{"formula": "beta-Sr2SiO4", "sg": "P21/c", "case": "Ag substituting for Si, 1 in 4", "xc": "DFT-PBEsol", "calculated widest gap near the Fermi level [eV]": 3.035, "calculated gap between filled and empty levels [eV]": 0.410}
{"formula": "orthorhombic Al2BiSbO8(010) slab", "sg": "Cmmm, No. 65", "case": "9.8 Å film", "xc": "DFT (r2SCAN)", "calculated smallest direct gap [eV]": 1.222}
{"formula": "tetragonal Ba2CoZnN", "sg": "P4/mmm, No. 123", "xc": "PBEsol+DMFT", "largest lasting moment of a d shell in the paramagnet [μB]": 0.634, "largest instantaneous moment of a d shell [μB]": 1.640}
{"formula": "MgYRh4Sb2", "sg": "R-3m", "xc": "MACE-MPA-0 (machine-learned potential)", "formation energy [eV/atom]": -0.7}
{"formula": "rhombohedral PdNi2Si4", "sg": "R-3m, No. 166", "case": "Al_Si center (9-fold site), 1 in 16", "xc": "DFT-PBEsol", "density of states within about 0.4 eV of the Fermi level [states/eV per atom]": 0.285}
{"formula": "D03 V3Al(110) slab", "case": "8.5 Å film", "xc": "DFT-PBEsol", "density of states within about 0.2 eV of the Fermi level [states/eV per atom]": 1.060}
{"formula": "rhombohedral V3W3Ge2(10-10) slab", "sg": "R32, No. 155", "case": "3.9 Å film", "xc": "DFT (r2SCAN)", "density of states within about 0.2 eV of the Fermi level [states/eV per atom]": 0.911}
{"formula": "tetragonal Hf2Ge", "sg": "I4/mcm, No. 140", "xc": "AM05", "density of states within about 0.4 eV of the Fermi level [states/eV per atom]": 0.450}